DFT results

Q: What does r2SCAN with HSE06 band edges give for a Ca-on-Hf substitution in m-hafnia (dopant-favourable growth limit, (Δμ_Ca, Δμ_Hf) = (-5.74, -9.21) eV with respect to the elements) (remark: not checked against measurements)?
A: The formation energy at the VBM for charge state 0 is 3.63 eV, the formation energy at the VBM for charge state -2 is 5.67 eV and the E_form (EF at midgap) is -0.02 eV.

Q: What does r2SCAN with HSE06 band edges give for a K interstitial in GeSi3 in P-4m2, no. 115 (atomically ordered alloy) (remark: a lower state may be missing; this method missed its lab check)?
A: The maximum stable charge state is 1 e and the lowest stable net charge is 0.00 e.

Task: estimate the LAK on r2SCAN geometries result for an O atom (bonded to 1 In, 1 Ga and 1 Zn; 3.69 Å from the defect) at an O vacancy (charge +2; the missing O was bonded to 1 Ga and 2 Zn; nearest metals Zn at 2.1 Å, Zn at 3.1 Å, Zn at 3.3 Å, Zn at 3.4 Å and In at 3.4 Å) in amorphous InGaZnO4 with a low mass density of 5.24 g cm⁻³ (remark: such values missed their lab check; a learned potential made the glass; includes a lasting rearrangement of the glass).
Answer: ¹⁷O NMR quadrupolar coupling parameter C_Q 4.05 MHz

Task: estimate the LDA result for (Y, Sb) co-doped rutile TiO2 with 1 Y and 1 Sb on Ti sites in 8 formula units (lowest-energy configuration found, relaxed to zero stress, space group C2, parent rutile axes with a ≤ b) (remark: not checked against measurements; functionals disagree on whether it's polar; undoped rutile TiO2 comes out much too soft; includes local shifts around the defects).
Answer: average Ti polar off-centering along a 0.003 angstrom, average polar displacement of Ti along b 0.003 angstrom and average polar displacement of Ti along c 0.000 angstrom

Task: estimate the ωB97M-V//ωB97X-D3(BJ) result for the gas-phase dissociation C4F10⁻ (much stretched) → n-C3F7 + CF3⁻ (parent molecule: decafluorobutane) (remark: not checked against measurements).
Answer: reaction energy for dissociation at 0 K 2.12 eV

Task: estimate the rev-vdW-DF2//r2SCAN+rVV10 result for the etch step (*O)Si(CH3)3 + H2O(g) → (*O)Si(CH3)2(OH) + CH4(g) (H2O replacing CH3) on trimethylsilyl-passivated SiO2 (101) surface (α-cristobalite model) with 2.4 ≡Si-O-SiMe3 and 2.4 OH per nm² (cell area 1.63 nm²) (remark: r2SCAN+rVV10 missed its lab check on barriers).
Answer: activation energy Ea, referenced to the adsorbed state 2.28 eV, ΔETS (relative to the separated reactants) 1.54 eV and reverse barrier from the adsorbed products 2.99 eV

Task: estimate the HSE06 result for a missing Si atom close to the SiO2/Si(110) heterointerface (2.9 Å into the Si from interface 1, at a site bonded to 4 Si) (remark: one site in one model).
Answer: net spin magnetic moment in charge state -2 0.00 μB and R_min(Si-Si) across the vacancy (charge -2) 2.56 angstrom

Q: What does RPBE on rescaled r2SCAN geometries give for a free-standing 1.24 nm thick (111) film of TiSi2 in Fddd (with a the shortest axis and c the longest, 20 atomic layers, both faces Si-terminated and cut 0.28 Å above the next Si layer, 300 K, current along [1-10]) (remark: not checked against measurements; partly reconstructed from the ideal cut)?
A: The G_ball/W is 7.30 G₀/nm, the ballistic conductance per unit cross-sectional area is 0.451 ×10¹⁵ S/m², the ballistic conductance per unit area normalised by its bulk value is 0.736 and the fraction of bulk conductivity at the same constant scattering time is 0.389.

Q: What does ωB97X-D3(BJ) give for gaseous GeOI2 (name: diiodooxogermanium)?
A: The Hirshfeld charge on Ge is 0.42 e, the Hirshfeld charge on O is -0.43 e and the partial charge per I atom (Hirshfeld) is 0.00 e.

Q: What does harmonic transition-state theory on rev-vdW-DF2 give for the H-transfer step from adsorbed CH4 to the Ru(10-11) surface, CH4* → CH3* + H* (remark: this method missed its lab check on barriers)?
A: The base-10 logarithm of the forward reaction rate constant in s⁻¹ at 200 °C is 6.9, the base-10 logarithm of the forward reaction rate constant in s⁻¹ at 300 °C is 7.7, the base-10 logarithm of the forward reaction rate constant in s⁻¹ at 400 °C is 8.3, the log10 of the reverse reaction rate per site in s⁻¹ at unit coverages and 300 °C is 2.9 and the log10 of the fraction of gas-phase collisions with the surface that lead to reaction at 300 °C is -4.0.

Q: What does r2SCAN+rVV10//rev-vdW-DF2 give for AlH2(hfac)* → AlH2* + hfac* on the Rh(111) surface (hfac: hexafluoroacetylacetonate) (remark: the same calculation in rev-vdW-DF2 missed its lab check; only an estimate, as no saddle converged; the slab's lower magnetic state isn't used)?
A: The forward activation barrier from the adsorbed reactant is 1.27 eV and the apparent activation barrier, referenced to the gas-phase reactant is -2.67 eV.

Task: estimate the transition-state theory on ωB97M-V//r2SCAN+rVV10 result for the reaction [C2H5O]* + Ru(tmm)(CO)3 → [C2H5O]Ru(tmm)(CO)2* + CO (Ru(tmm)(CO)3 = tricarbonyl(trimethylenemethane)ruthenium) at a full inhibitor layer of ethanol (bound by EtOH + OH* → C2H5O* + H2O; 4.7 per nm²) on amorphous Ta2O5 surface with an OH density of 4.7 nm⁻² (surface cell area 1.27 nm², p = 10 Pa) (remark: not checked against measurements; from a constrained structure, not a true saddle; one patch of a glass that a learned potential made; the slab has a lower form; the true top may be higher; with estimated vibrations).
Answer: log10 of the site-normalized net reaction rate in s⁻¹ at 150 °C, with competing channels neglected -19.6, log10 of the site-normalized net reaction rate in s⁻¹ at 250 °C, with competing channels neglected -16.0 and log10 of the site-normalized net reaction rate in s⁻¹ at 350 °C, with competing channels neglected -13.5